First-principles data

According to r²SCAN, Cr3Ni4Rh4 [Immm] has a shortest Ni–Ni bond length of 2.51 Å, a Ni–Rh nearest-neighbor distance of 2.52 Å, a Cr–Ni nearest-neighbor distance of 2.55 Å and a Cr–Rh nearest-neighbor distance of 2.56 Å.